DFT results

| crystal | symmetry | theory | calculated E_gap [eV] |
|---|---|---|---|
| HfCrAs2 | #164 | optPBE-vdW | 0.0 |